Simulation summary

- HgSnSe(11-20) surface (P3m1, trigonal), 4.1 Å film: hybrid DFT (HSE06) specific surface energy 0.16 J/m²